{"compound": "HfMgN₂", "space_group": "I4₁/amd, no. 141", "system": "(100) facet", "method": "r²SCAN", "ionization energy [eV]": 4.14}
{"compound": "PaLi₃O₄", "space_group": "I4/mmm, no. 139", "system": "(100) facet", "method": "r²SCAN", "ionization energy [eV]": 4.41}
{"compound": "ordered Mg₀.₈Zn₀.₂Te", "space_group": "R3m, no. 160", "system": "(11-20) facet", "method": "r2SCAN+rVV10", "ionization energy [eV]": 5.89}
{"compound": "CrBaTeO₆", "space_group": "C2, no. 5", "system": "(10-1) facet", "method": "r²SCAN", "ionization energy [eV]": 5.05}
{"compound": "Tl₃BSe₂S", "space_group": "P2₁/m, no. 11", "system": "(011) facet", "method": "r2SCAN+rVV10", "ionization energy [eV]": 4.61}
{"compound": "CdHg₂MgSe₄", "space_group": "I-42m, no. 121", "system": "(001) facet", "method": "r²SCAN", "ionization energy [eV]": 5.90}
{"compound": "monoclinic Bi₂Te₄O₁₁", "system": "(001) facet", "method": "r2SCAN+rVV10", "ionization energy [eV]": 5.68}